Simulation summary

Cd2GeSiP4 [I-4] (on the lattice of Pb2GeSiP4) was studied in LDA, where its theoretical band gap equals 0.0 eV.